Calculated properties

We ran ωB97M-V/SMD//B3LYP-D4 with no outer waters on [Cu(C2H2N3)(H2O)4]⁺ in aqueous solution (square pyramidal, doublet, ligand bound by 1 ring N; ligand, in any protonation state: 1,2,3-triazole) and found that its IAO partial charge of Cu is 1.43 e, its intrinsic atomic orbital charge on the 1,2,3-triazole ligand is -0.68 e, its IAO group charge averaged over the water ligands is 0.06 e, its highest IAO charge on any H atom is 0.445 e and its Nα − Nβ on Cu is 0.74.
We ran ωB97M-V/SMD//B3LYP-D4 with no outer waters on aqueous [Cu(C2H4N4)(OH)(H2O)3]⁺ (square pyramidal, doublet, ligand bound by 1 ring N, protonated at ring N; ligand, in any protonation state: 3-amino-1,2,4-triazole) and found that its IAO partial charge of Cu is 1.40 e, its intrinsic atomic orbital charge on the 3-amino-1,2,4-triazole ligand is 0.17 e, its IAO group charge averaged over the water ligands is 0.05 e, its IAO charge on the hydroxide ligand is -0.72 e, its highest IAO charge on any H atom is 0.436 e and its Nα − Nβ on Cu is 0.73.
We ran ωB97M-V/SMD//B3LYP-D4 with no outer waters on [Cu(SO4)(H2O)3]⁻ in aqueous solution (roughly tetrahedral, singlet, ligand bound by 1 sulfuryl O; ligand, in any protonation state: sulfate) and found that its IAO partial charge of Cu is 0.73 e, its SO4 ligand charge (IAO) is -1.72 e, its IAO group charge averaged over the water ligands is 0.00 e and its highest IAO charge on any H atom is 0.436 e.
When [Cu(H2PO4)2(H2O)4] in aqueous solution (octahedral, doublet, ligand bound by 2 phosphoryl O, protonated at phosphoryl O ×4; ligand, in any protonation state: phosphate) is calculated with ωB97M-V/SMD//B3LYP-D4 with no outer waters, the IAO partial charge of Cu is 1.44 e, the IAO ligand charge q(H2PO4), mean per ligand is -0.80 e, the IAO group charge averaged over the water ligands is 0.04 e, the highest IAO charge on any H atom is 0.441 e and the Nα − Nβ on Cu is 0.79.
We ran ωB97M-V/SMD//B3LYP-D4 with no outer waters on [Cu(HSO4)(H2O)5]⁺ in aqueous solution (octahedral, doublet, ligand bound by 1 sulfuryl O, protonated at sulfuryl O; ligand, in any protonation state: sulfate) and found that its IAO partial charge of Cu is 1.46 e, its intrinsic atomic orbital charge on the hydrogen sulfate ligand is -0.9 e, its IAO group charge averaged over the water ligands is 0.09 e, its highest IAO charge on any H atom is 0.442 e and its Nα − Nβ on Cu is 0.80.
We ran ωB97M-V/SMD//B3LYP-D4 with no outer waters on [Cu(C3H6NO2)(H2O)] in aqueous solution (T-shaped, singlet, ligand bound by 1 amine N and 1 carboxyl O; ligand, in any protonation state: β-alaninate) and found that its IAO partial charge of Cu is 0.71 e, its intrinsic atomic orbital charge on the β-alaninate ligand is -0.81 e, its IAO-derived charge of the aquo ligand is 0.10 e and its highest IAO charge on any H atom is 0.440 e.
When aqueous [Cu(C3H6NO3)(H2O)4]⁺ (octahedral, doublet, ligand bound by 1 amine N and 1 carboxyl O, protonated at alcohol O; ligand, in any protonation state: L-serinate) is calculated with ωB97M-V/SMD//B3LYP-D4 with no outer waters, the IAO partial charge of Cu is 1.40 e, the intrinsic atomic orbital charge on the L-serinate ligand is -0.60 e, the IAO group charge averaged over the water ligands is 0.05 e, the highest IAO charge on any H atom is 0.438 e and the Nα − Nβ on Cu is 0.74.
We ran ωB97M-V/SMD//B3LYP-D4 with no outer waters on [Cu(NH3)3(OH)]⁺ in aqueous solution (square planar, doublet) and found that its IAO partial charge of Cu is 1.34 e, its average intrinsic atomic orbital (IAO) charge per ammonia ligand is 0.15 e, its IAO charge on the hydroxide ligand is -0.79 e, its highest IAO charge on any H atom is 0.366 e and its Nα − Nβ on Cu is 0.66.
We ran ωB97M-V/SMD//B3LYP-D4 with no outer waters on aqueous [Cu(CH4N2S)(H2O)5]²⁺ (octahedral, doublet, ligand bound by 1 S; ligand, in any protonation state: thiourea) (remark: a structure keeps a stray imaginary mode) and found that its IAO partial charge of Cu is 1.34 e, its intrinsic atomic orbital charge on the thiourea ligand is 0.23 e, its IAO group charge averaged over the water ligands is 0.08 e, its highest IAO charge on any H atom is 0.438 e and its Nα − Nβ on Cu is 0.72.
We ran ωB97M-V/SMD//B3LYP-D4 with no outer waters on [Cu(S2O3)(H2O)3]⁻ in aqueous solution (roughly seesaw, singlet, ligand bound by 1 S; ligand, in any protonation state: thiosulfate) and found that its IAO partial charge of Cu is 0.65 e, its S2O3 ligand charge (IAO) is -1.65 e, its IAO group charge averaged over the water ligands is 0.00 e and its highest IAO charge on any H atom is 0.434 e.
When [Cu(C2H2N3)2]⁻ in aqueous solution (linear, singlet, ligand bound by 2 ring N; ligand, in any protonation state: 1,2,4-triazole) is calculated with ωB97M-V/SMD//B3LYP-D4 with no outer waters, the IAO partial charge of Cu is 0.65 e and the mean intrinsic atomic orbital charge per 1,2,4-triazole ligand is -0.83 e.
We ran ωB97M-V/SMD//B3LYP-D4 with no outer waters on aqueous [Cu(OH)3(H2O)] (square planar, singlet) and found that its IAO partial charge of Cu is 1.55 e, its mean IAO charge of the hydroxo ligands is -0.57 e, its IAO-derived charge of the aquo ligand is 0.15 e and its highest IAO charge on any H atom is 0.450 e.